First-principles data

formula  space group  method  bandwidth of hyperbolic dispersion [eV]  mean interband ε″ (800–2500 nm)
La5Pd5Zn2  C2/m  r2SCAN  0.00  40